| formula | symmetry | method | remark | c [Å] | average distance from the Pb site to its 6 nearest neighbors [Å] |
|---|---|---|---|---|---|
| rhombohedral PbSnO3 (lead metastannate) | R-3 | DFT (PBEsol) | doubtful | 19.02 | 2.864 |